Within GGA-PBEsol, the (11-20) surface plane of Pr2O2S (space group P-3m1) (3.9 Å film) is found to have a mean distance to the nearest neighbour of 2.277 Å, a distance between the film's outermost nuclei of 2.056 Å and a shortest distance between two atoms of 2.143 Å.